{"formula": "ZrSnPtS6", "sg": "P3m1", "case": "Ta substituting for Zr, 1 in 4", "xc": "HSE06+D3(BJ)", "theoretical widest gap near the Fermi level [eV]": 0.718, "theoretical gap between filled and empty levels [eV]": 0.000}